Compound; Space group; Case; Functional; Remark; Result
SiC(10-10); P6_3/mmc; 9.9 Å film; LDA; -; mean density of states in a window of roughly ±0.2 eV centred on EF 0.439 states/eV per atom
TaHf3Si8; C222; Ta_Hf[0] (next to 4 Hf and 10 Si), 24-atom cell, from the pure elements; LDA; doubtful: it includes the strain energy of another functional's geometry; formation energy E_f 0.42 eV